DFT results

| Crystal | Theory | Remark | d_TS(Hf-Br), breaking bond [Å] | Imaginary frequency of the transition state (magnitude, rigid slab) [cm⁻¹] | Total net Bader charge of the adsorbed species in the TS geometry [e] | ZPE correction to the forward barrier [eV] |
|---|---|---|---|---|---|---|
| splitting of Hf(HBr)(NH)Br₂* into Hf(NH)Br₂* + HBr* on the mixed hafnium/nitrogen-terminated HfN(100) surface | rev-vdW-DF2 | freeing the products takes more than this barrier; a reactant or product has no intact minimum; further bonds break past the saddle | 3.84 | 36 | -0.69 | 0.02 |